{"formula": "the gas-phase dissociative electron attachment e⁻ + NiBr(NH2) → Ni(NH2)⁻ + Br", "xc": "ωB97M-V//ωB97X-D3(BJ)", "remark": "not checked against measurements; a ground state's spin is unsure", "minimum energy thermochemically required for the reaction at 0 K [eV]": 2.87}
{"formula": "gas-phase dissociative ionization e⁻ + Hf(NH2)(NMe2) → Hf(NH2) + NMe2⁺ + 2 e⁻", "xc": "ωB97M-V//ωB97X-D3(BJ)", "remark": "not checked against measurements; a ground state's spin is unsure; the ion is taken intact, though it has a lower isomer", "minimum energy thermochemically required for the reaction at 0 K [eV]": 12.70}
{"formula": "electron-induced loss of a singly charged oxygen cation from gas-phase PbOF leaving neutral PbF and 2 free electrons", "xc": "ωB97M-V//ωB97X-D3(BJ)", "remark": "not checked against measurements", "minimum energy thermochemically required for the reaction at 0 K [eV]": 16.48}
{"formula": "electron-impact dissociative attachment of RuBr2 gas forming RuBr and Br⁻", "xc": "CCSD(T)//ωB97X-D3(BJ)", "remark": "not checked against measurements", "minimum energy thermochemically required for the reaction at 0 K [eV]": 0.14}
{"formula": "gas-phase ion-pair formation e⁻ + Mo(NtBu)2(OH)2 → Mo(NtBu)(OH)2⁻ + NtBu⁺ (rearranged) + e⁻", "xc": "PBE0-D3(BJ)//ωB97X-D3(BJ)", "remark": "not checked against measurements", "minimum energy thermochemically required for the reaction at 0 K [eV]": 9.61}
{"formula": "the gas-phase ion-pair formation e⁻ + ZrCp2Cl → ZrCp2⁺ + Cl⁻ + e⁻", "xc": "B2GP-PLYP-D3(BJ)//ωB97X-D3(BJ)", "remark": "not checked against measurements", "minimum energy thermochemically required for the reaction at 0 K [eV]": 7.01}
{"formula": "the gas-phase ion-pair formation e⁻ + Bi(OH)2 → Bi(OH)⁺ + OH⁻ + e⁻", "xc": "CCSD(T)//ωB97X-D3(BJ)", "remark": "not checked against measurements", "minimum energy thermochemically required for the reaction at 0 K [eV]": 8.71}
{"formula": "formation of the ReCl⁺/Cl⁻ ion pair in electron collisions with free ReCl2 molecules", "xc": "PBE0-D3(BJ)//ωB97X-D3(BJ)", "remark": "not checked against measurements", "minimum energy thermochemically required for the reaction at 0 K [eV]": 8.86}